Within optB88-vdW, the neutral Se vacancy (site 1 of 6) in PdZrMoSe6 (Cm) (27-atom cell) is found to have an electronic density of states near the Fermi level (within about 0.4 eV) of 0.321 states/eV per atom. Within WC, C15 NbCo2 is found to have an electronic density of states near the Fermi level (within about 0.4 eV) of 1.538 states/eV per atom. Within r²SCAN, the (010) surface plane of copper germanate (CuGeO3) (P2_1/c) (13.5 Å film) is found to have a conduction band minimum below the vacuum level of 6.16 eV. Within HSE06, Fr4TlF5 (I4) is found to have a calculated max. energy gap near EF of 5.709 eV and a calculated electronic gap between occupied and empty levels of 5.709 eV. Within PBEsol, the (100) surface of CaCuSn (P4/nmm) (4.4 Å film) (remark: doubtful) is found to have an electronic density of states near the Fermi level (within about 0.2 eV) of 0.608 states/eV per atom. A freestanding sheet of HgGaTeI (P3m1) (1 layer) was studied in r²SCAN+D3(BJ) (remark: doubtful), where its conduction-band effective mass equals 0.33 m0. Within PBEsol, titanium monoboride (TiB) (Pnma) is found to have an electronic density of states near the Fermi level (within about 0.4 eV) of 0.542 states/eV per atom. NiCu4Al5 (P4/mmm) was studied in LDA, where its electronic density of states near the Fermi level (within about 0.2 eV) equals 0.223 states/eV per atom.